Simulation summary

PET-MAD-S 1.6+D3(BJ) (machine-learned potential) gives IrSF (P3m1) a volume per atom of 16 A^3/atom.